DFT results

Calculations on WBiI (P-6m2) with LDA yield an electronic density of states near the Fermi level (within about 0.2 eV) of 0.971 states/eV per atom.

With GGA-PBEsol, we obtain for NiTi2 (Fm-3m) (remark: without LO-TO splitting) an ω_max(Γ) of 259 1/cm.

With GGA-PBEsol, we obtain for KBiTi2Se6 (P4/mmm) (using the KBiHf2Se6 cell parameters) (remark: doubtful) an electronic density of states near the Fermi level (within about 0.2 eV) of 0.354 states/eV per atom.

With GGA-PBE, we obtain for InS (Fm-3m) an electronic density of states near the Fermi level (within about 0.2 eV) of 0.509 states/eV per atom, a Fermi-surface average of v_F of 7.510 10⁵ m/s, a G_Hill of 11.38 GPa, an E_VRH of 32.04 GPa, a C11 of 65.61 GPa and a C12 of 54.45 GPa.

Calculations on TiMoN2 (P-3m1) with PBEsol+SOC yield an electronic density of states near the Fermi level (within about 0.2 eV) of 0.270 states/eV per atom and a Fermi-surface average of v_F of 3.626 10⁵ m/s.

With GGA-PBEsol, we obtain for TlPbCl2Br (Pmma) (at p = 6 GPa) a density of 7.402 g/cc, a mean nearest-neighbour (NN) spacing of 2.988 Å, a minimum first-shell distance around Cl of 2.896 Å, a first-shell Cl bond distance (max.) of 3.294 Å and a dilatation ΔV/V of -28.90 %.

With LDA, we obtain for CrTiN2 (P4/mmm) (-3% uniaxial strain parallel to [001]) a net spin moment of 0.6 Bohr magnetons per atom.

With rSCAN, we obtain for Ta (Im-3m) a C44 of 72.66 GPa. In the lab, it shows a C44 of 83 GPa (single crystal).

With LDA, we obtain for MgBi2HfO6 (R3) an enthalpy of formation of -2.6 eV/atom.

Calculations on Mg5CuO6 (Cmmm) with MACE-MPA-0 (machine-learned potential) (remark: without LO-TO splitting) yield an ω_max(Γ) of 507 1/cm.

With GGA-PBEsol, we obtain for RuCo3NiSi10 (Cm) (+2% uniaxial strain parallel to [010]) a volume of 13 Å^3/atom.

With MS2, we obtain for SnGe2Sb2S6 (R3m) (remark: doubtful: it includes the strain energy of another functional's geometry) an enthalpy of formation of -0.2 eV/atom.

With GGA-PBEsol, we obtain for Co2PtRh (Cmmm) an electronic density of states near the Fermi level (within about 0.2 eV) of 1.304 states/eV per atom, a Fermi-surface average of v_F of 3.117 10⁵ m/s, a spin polarization ratio near the Fermi energy of -48.80 % and a maximum site-projected spin moment of 1.980 μB.

With GGA-PBE, we obtain for NaCu3OS (R3m) a G_Hill of 4.63 GPa, an E_VRH of 13.33 GPa, a C11 of 41.90 GPa, a C12 of 32.41 GPa and a C13 of 32.07 GPa.

Calculations on Y3AlN4 (R-3m) (using the Sc3AlN4 cell parameters) with GGA-PBEsol yield a minimum optical phonon frequency ω_min at the Γ point (imaginary modes negative) of 148.9 1/cm.

With HSE06@PBE, we obtain for In3GaAl2N6 (P3m1) (-1% uniaxial strain parallel to [0001]) a calculated VBM–CBM gap of 1.3 eV.